Calculated properties

LDA predicts that ordered CsI₀.₂₅Cl₀.₇₅ (Im3̄m, no. 229) has an ε(0) of 9.6.